Simulation summary

amorphous indium zinc oxide with an atomic In:Zn ratio of 1:5, Zn atom (bonded to 4 O; 2.57 Å from the defect) at interstitial H (charge +1; as a hydroxyl; nearest metals Zn at 2.4 Å, Zn at 2.4 Å, Zn at 2.6 Å, Zn at 2.6 Å and In at 2.7 Å) by HSE06 on r²SCAN geometries (remark: such values missed their lab check; a learned potential made the glass) → ⁶⁷Zn quadrupole coupling constant (C_Q) -9.8 MHz
amorphous gallium zinc oxide with an atomic Ga:Zn ratio of 1:5, Zn atom (bonded to 4 O; 3.66 Å from the defect) at an O vacancy holding one H (charge +1; as H on metal; the missing O was bonded to 1 Ga and 3 Zn; nearest metals Zn at 1.9 Å, Ga at 2.0 Å, Zn at 2.0 Å, Zn at 2.4 Å and Zn at 3.1 Å) by r2SCAN meta-GGA (remark: such values missed their lab check; a learned potential made the glass) → ⁶⁷Zn quadrupole coupling constant (C_Q) 24.0 MHz, electric field gradient asymmetry parameter 0.33
amorphous indium zinc oxide with an atomic In:Zn ratio of 2:1, Zn atom (bonded to 4 O; to 5 O without the defect; 2.64 Å from the defect) at an O vacancy (charge 0; the missing O was bonded to 3 In and 1 Zn; nearest metals In at 1.2 Å, In at 2.2 Å, In at 2.4 Å, Zn at 2.6 Å and In at 3.6 Å) by LAK on r²SCAN geometries (remark: such values missed their lab check; a learned potential made the glass; it may ionize in a larger cell) → ⁶⁷Zn quadrupole coupling constant (C_Q) 28.4 MHz
amorphous gallium zinc oxide with an atomic Ga:Zn ratio of 1:2, Zn atom (bonded to 4 O; to 5 O without the defect; 3.34 Å from the defect) at interstitial H (charge -1; as H on metal; nearest metals Zn at 1.7 Å, Zn at 1.8 Å, Zn at 2.7 Å, Zn at 3.0 Å and Zn at 3.3 Å) by r2SCAN meta-GGA (remark: such values missed their lab check; a learned potential made the glass; usually not the lowest form at this charge; includes a lasting rearrangement of the glass) → ⁶⁷Zn quadrupole coupling constant (C_Q) 18.9 MHz, electric field gradient asymmetry parameter 0.11
amorphous In-Zn oxide (In:Zn = 1:3), Zn atom (bonded to 4 O; 3.37 Å from the defect) at two interstitial H from a split H2 (charge 0; as one H on metal and a hydroxyl; the metals nearest to either H are Zn at 1.6 Å, Zn at 1.7 Å, Zn at 2.5 Å, Zn at 2.5 Å and In at 2.7 Å) by HSE06 on r²SCAN geometries (remark: such values missed their lab check; a learned potential made the glass; includes a lasting rearrangement of the glass) → ⁶⁷Zn quadrupole coupling constant (C_Q) 18.3 MHz
amorphous indium gallium zinc oxide with an atomic ratio of In:Ga:Zn = 5:1:6, Zn atom (neighbours O at 1.97, 1.99 and 2.03 Å; H at 1.54 Å; nearest metal Zn at 2.97 Å; 1.54 Å from the defect) at an O vacancy with one H 2.6 Å away (charge -1; as H on metal; the missing O was bonded to 2 In and 2 Zn; the metals nearest to the vacant site are In at 1.6 Å, In at 1.9 Å, Zn at 2.6 Å, Zn at 2.7 Å and Zn at 2.9 Å) by r2SCAN meta-GGA (remark: such values missed their lab check; a learned potential made the glass; it may ionize in a larger cell; metals trap two of the electrons, and in HSE06 such forms are almost never as stable as charge +1) → ⁶⁷Zn quadrupole coupling constant (C_Q) -25.2 MHz, electric field gradient asymmetry parameter 0.31
amorphous indium gallium zinc oxide with an atomic ratio of In:Ga:Zn = 1:3:6, Zn atom (neighbours O at 1.83, 1.88 and 1.89 Å; nearest metal Zn at 2.99 Å; 2.62 Å from the defect) at an O vacancy (charge +2; the missing O was bonded to 4 Zn; nearest metals Zn at 2.1 Å, Zn at 2.6 Å, Zn at 2.8 Å, Zn at 2.9 Å and Ga at 3.5 Å) by r2SCAN meta-GGA (remark: such values missed their lab check; a learned potential made the glass) → ⁶⁷Zn quadrupole coupling constant (C_Q) 58.4 MHz, electric field gradient asymmetry parameter 0.16
amorphous indium zinc oxide with an atomic In:Zn ratio of 5:1, Zn atom (bonded to 4 O; 3.41 Å from the defect) at an O vacancy holding one H (charge +1; as H on metal; the missing O was bonded to 4 In; nearest metals In at 2.0 Å, In at 2.4 Å, In at 2.4 Å, In at 2.9 Å and In at 3.4 Å) by HSE06 on r²SCAN geometries (remark: such values missed their lab check; a learned potential made the glass) → ⁶⁷Zn quadrupole coupling constant (C_Q) 15.5 MHz
amorphous indium gallium zinc oxide with an atomic ratio of In:Ga:Zn = 1:1:2, Zn atom (bonded to 4 O; 3.48 Å from the defect) at interstitial H (charge -1; as a hydroxyl; nearest metals Zn at 2.2 Å, In at 2.4 Å, Zn at 2.4 Å, Zn at 2.7 Å and Zn at 3.0 Å) by r2SCAN meta-GGA (remark: such values missed their lab check; a learned potential made the glass; it may ionize in a larger cell; metals trap two of the electrons, and in HSE06 such forms are almost never as stable as charge +1) → ⁶⁷Zn quadrupole coupling constant (C_Q) -23.5 MHz, electric field gradient asymmetry parameter 0.62
amorphous Ga-Zn oxide (Ga:Zn = 1:1), Zn atom (bonded to 5 O; 3.63 Å from the defect) at an O vacancy (charge 0; the missing O was bonded to 1 Ga and 2 Zn; nearest metals Ga at 1.5 Å, Zn at 1.6 Å, Zn at 1.7 Å, Zn at 3.5 Å and Zn at 3.6 Å) by r2SCAN meta-GGA (remark: such values missed their lab check; a learned potential made the glass) → ⁶⁷Zn quadrupole coupling constant (C_Q) -17.1 MHz, electric field gradient asymmetry parameter 0.88
amorphous In-Ga-Zn oxide (In:Ga:Zn = 1:2:1), Zn atom (bonded to 4 O; 3.10 Å from the defect) at an O vacancy holding two H (charge +2; as one H on metal and a hydroxyl; the missing O was bonded to 2 In, 1 Ga and 1 Zn; nearest metals Zn at 2.0 Å, In at 2.2 Å, In at 2.3 Å, Ga at 2.5 Å and In at 3.4 Å) by r2SCAN meta-GGA (remark: such values missed their lab check; a learned potential made the glass) → ⁶⁷Zn quadrupole coupling constant (C_Q) 32.7 MHz, electric field gradient asymmetry parameter 0.35
amorphous indium zinc oxide with an atomic In:Zn ratio of 1:2, Zn atom (bonded to 4 O at 1.94 to 2.04 Å), defect-free, quenched sample 6 by r2SCAN meta-GGA (remark: such values missed their lab check; a learned potential made the glass; the sign means little, as η is near 1) → ⁶⁷Zn quadrupole coupling constant (C_Q) -19.1 MHz, electric field gradient asymmetry parameter 1
amorphous indium gallium zinc oxide with an atomic ratio of In:Ga:Zn = 3:1:1, Zn atom (neighbours O at 2.01, 2.06, 2.13 and 2.21 Å; H at 1.64 Å; nearest metal Ga at 2.86 Å; 1.64 Å from the defect) at an O vacancy with one H 2.9 Å away (charge -1; as H on metal; the missing O was bonded to 2 In, 1 Ga and 1 Zn; the metals nearest to the vacant site are Ga at 1.4 Å, In at 2.0 Å, In at 2.2 Å, Zn at 2.4 Å and Ga at 3.2 Å) by HSE06 on r²SCAN geometries (remark: such values missed their lab check; a learned potential made the glass; the structure isn't a minimum in HSE06; it may ionize in a larger cell; metals trap two of the electrons, and in HSE06 such forms are almost never as stable as charge +1) → ⁶⁷Zn quadrupole coupling constant (C_Q) 27.7 MHz, electric field gradient asymmetry parameter 0.67
amorphous indium gallium zinc oxide with an atomic ratio of In:Ga:Zn = 3:2:1, Zn atom (bonded to 4 O at 1.88 to 2.19 Å), defect-free, quenched sample 7 by r2SCAN meta-GGA (remark: such values missed their lab check; a learned potential made the glass) → ⁶⁷Zn quadrupole coupling constant (C_Q) 32.1 MHz, electric field gradient asymmetry parameter 0.69
amorphous indium gallium zinc oxide with an atomic ratio of In:Ga:Zn = 2:1:3, Zn atom (bonded to 4 O; 2.83 Å from the defect) at an O vacancy holding two H (charge +2; as one H on metal and a hydroxyl; the missing O was bonded to 2 In and 2 Zn; nearest metals In at 2.1 Å, In at 2.2 Å, Zn at 2.6 Å, Zn at 3.1 Å and Zn at 3.2 Å) by LAK on r²SCAN geometries (remark: such values missed their lab check; a learned potential made the glass) → ⁶⁷Zn quadrupole coupling constant (C_Q) 15.7 MHz
amorphous Ga-Zn oxide (Ga:Zn = 2:1), Zn atom (bonded to 4 O at 1.86 to 2.14 Å), defect-free, quenched sample 7 by r2SCAN meta-GGA (remark: such values missed their lab check; a learned potential made the glass) → ⁶⁷Zn quadrupole coupling constant (C_Q) -26.6 MHz, electric field gradient asymmetry parameter 0.65
amorphous indium gallium zinc oxide with an atomic ratio of In:Ga:Zn = 2:1:2, Zn atom (bonded to 4 O; 3.19 Å from the defect) at an O vacancy (charge +2; the missing O was bonded to 1 In, 1 Ga and 2 Zn; nearest metals Ga at 2.1 Å, Zn at 2.4 Å, In at 2.6 Å, Zn at 2.8 Å and In at 3.1 Å) by HSE06 on r²SCAN geometries (remark: such values missed their lab check; a learned potential made the glass; includes a lasting rearrangement of the glass; the sign means little, as η is near 1) → ⁶⁷Zn quadrupole coupling constant (C_Q) -21.7 MHz
amorphous indium gallium zinc oxide with an atomic ratio of In:Ga:Zn = 2:3:1, Zn atom (with a share of the trapped electrons; neighbours O at 2.00, 2.01 and 2.13 Å; nearest metal Ga at 2.45 Å; 1.63 Å from the defect) at an O vacancy (charge 0; the missing O was bonded to 2 In, 1 Ga and 1 Zn; nearest metals Zn at 1.6 Å, Ga at 1.7 Å, In at 2.4 Å, In at 2.6 Å and In at 3.5 Å) by r2SCAN meta-GGA (remark: such values missed their lab check; a learned potential made the glass) → ⁶⁷Zn quadrupole coupling constant (C_Q) 22.4 MHz, electric field gradient asymmetry parameter 0.66
amorphous indium zinc oxide with an atomic In:Zn ratio of 1:1, Zn atom (bonded to 4 O; 3.54 Å from the defect) (the higher in coupling of 2 such) at an O vacancy (charge +2; the missing O was bonded to 1 In and 2 Zn; nearest metals Zn at 2.0 Å, In at 2.1 Å, Zn at 2.4 Å, Zn at 3.4 Å and Zn at 3.4 Å) by r2SCAN meta-GGA (remark: such values missed their lab check; a learned potential made the glass; includes a lasting rearrangement of the glass) → ⁶⁷Zn quadrupole coupling constant (C_Q) 21.6 MHz, electric field gradient asymmetry parameter 0.73
amorphous indium gallium zinc oxide with an atomic ratio of In:Ga:Zn = 1:3:2, Zn atom (bonded to 2 O and 1 H; to 3 O without the defect; 1.51 Å from the defect) at an O vacancy with one H 2.1 Å away (charge -1; as H on metal; the missing O was bonded to 1 In, 1 Ga and 1 Zn; the metals nearest to the vacant site are Zn at 1.5 Å, Ga at 1.6 Å, In at 2.4 Å, Ga at 3.1 Å and Zn at 3.3 Å) by r2SCAN meta-GGA (remark: such values missed their lab check; a learned potential made the glass; the structure isn't a minimum in HSE06; metals trap two of the electrons, and in HSE06 such forms are almost never as stable as charge +1; the sign means little, as η is near 1) → ⁶⁷Zn quadrupole coupling constant (C_Q) -16.7 MHz, electric field gradient asymmetry parameter 0.94
amorphous In-Ga-Zn oxide (In:Ga:Zn = 1:4:1), Zn atom (bonded to 5 O at 2.02 to 2.16 Å), defect-free, quenched sample 7 by HSE06 on r²SCAN geometries (remark: such values missed their lab check; a learned potential made the glass) → ⁶⁷Zn quadrupole coupling constant (C_Q) 22.0 MHz
amorphous In-Ga-Zn oxide (In:Ga:Zn = 4:1:1), Zn atom (bonded to 4 O at 1.89 to 2.06 Å), defect-free, quenched sample 7 by r2SCAN meta-GGA (remark: such values missed their lab check; a learned potential made the glass) → ⁶⁷Zn quadrupole coupling constant (C_Q) 23.7 MHz, electric field gradient asymmetry parameter 0.23